intermetallic TaNi4Ir [F-43m], Ir-193 Moessbauer spectrometry / r²SCAN / isomer shift against Ir metal (Ir): 0.30 mm/s / quadrupole splitting (Ir): 0.00 mm/s
intermetallic TaMo [P4/nmm] / r²SCAN / electrons per atom (filled shells, Ta 5d): 3.9 / band centre from the Fermi level (filled shells, Ta 5d): -2.04 eV / electrons per atom (filled shells, Mo 4d): 5.3 / band centre from the Fermi level (filled shells, Mo 4d): -2.13 eV